Computed values

compound	case	method	remark	result
CH2OH* dissociation to HCHO* and H* on Mo/Si-terminated t-MoSi2(110)	-	optB88-vdW//rev-vdW-DF2	not checked against measurements	ΔrE for separately adsorbed species -0.79 eV
dissociation of adsorbed HCHO into adsorbed HCO and H on the Co/Si-terminated CoSi(100) surface	-	RPBE//rev-vdW-DF2	not checked against measurements	ΔrE for separately adsorbed species 0.11 eV
amorphous HfO2 with 6.7 OH per nm²	reaction O-H* + Ru(EtCp)2 → O-Ru(EtCp)* + EtCpH (Ru(EtCp)2 = bis(ethylcyclopentadienyl)ruthenium) at a full inhibitor layer of bis(dimethylamino)dimethylsilane (bound by SiMe2(NMe2)2 + H* → SiC4H12N* + C2H7N; 1.7 per nm²), 1.19 nm² cell	HSE06-D3(BJ)//r2SCAN+rVV10	not checked against measurements; a surface atom is drawn up, over an unknown barrier; one patch of a glass that a learned potential made	reaction energy from the separated reactants to the adsorbed products 2.63 eV
a-TiO2 (4.1 OH/nm²)	reaction O-[C5H13O2Si]* + HfCl4 → O-HfCl3* + [C5H13O2Si]Cl* at a full inhibitor layer of trimethoxy(propyl)silane (bound by Si(nPr)(OMe)3 + H* → SiC5H13O2* + CH4O; 2.0 per nm²), 1.46 nm² surface unit cell	optB88-vdW//r2SCAN+rVV10	not checked against measurements; one patch of a glass that a learned potential made	reaction energy from the separated reactants to the adsorbed products -0.72 eV
surface reaction CH3C(O)C(CH)CH2* + O* ⟶ CH2C(CH)C(CH2)O* + OH* on the Ru(10-11) slab	-	r2SCAN+rVV10//rev-vdW-DF2	not checked against measurements	ΔrE for separately adsorbed species 0.20 eV
the reaction CH3CH(C)NCHC* → CH3C(C)NCHC* + H* on Ni(111)	-	rev-vdW-DF2	not checked against measurements	ΔrE for separately adsorbed species -0.48 eV
the reaction ZnBr* → Zn* + Br* on Mo(110)	-	rev-vdW-DF2	this method puts whole depositions too far uphill	ΔrE for separately adsorbed species -0.63 eV
Langmuir–Hinshelwood step Al(CH3)2* + WF6* → Al(CH3)2F* + WF5* on W(110)	-	r2SCAN+rVV10//rev-vdW-DF2	this method puts whole depositions too far uphill; an adsorbed state has a lower form, perhaps behind a barrier; a bond is so stretched that an adsorbate may be little more than its pieces	ΔrE for separately adsorbed species -2.78 eV
Si(100)-(2×1) with two H per dimer, one on each dimer atom	reaction Hf(NEtMe)4 → Hf(NEtMe)3* + NEtMe* (opening one of the surface's Si-Si bonds; Hf(NEtMe)4 = tetrakis(ethylmethylamido)hafnium), 1.18 nm² surface unit cell	ωB97M-V//r2SCAN+rVV10	not checked against measurements	energy change from isolated reactants to adsorbed products, surface annealed -0.48 eV
4H-SiC(0001) slab with every top-layer silicon atom terminated by one OH group	reaction OH* + aniline → NHPh* + H2O, 0.98 nm² surface unit cell	ωB97M-V//r2SCAN+rVV10	not checked against measurements; on the hexagonally stacked one of this polytype's two terraces	reaction energy from the separated reactants to the adsorbed products 0.66 eV; reaction energy to the fully separated products, referenced to the separated reactants 1.17 eV; reaction energy between isolated reactants and isolated products, surface annealed 1.05 eV; energy of desorption of the volatile product 0.51 eV
reaction CHCHC* → C2H2* + C* on Ni/Si-terminated NiSi(010) (axes b < a < c)	-	r2SCAN+rVV10//rev-vdW-DF2	not checked against measurements	ΔrE for separately adsorbed species 0.36 eV
CH3NCH* ⟶ CH3NC* + H* dissociation on the mixed Ru/Si-terminated (110) facet of RuSi (CsCl type)	-	rev-vdW-DF2	not checked against measurements	ΔrE for separately adsorbed species 0.19 eV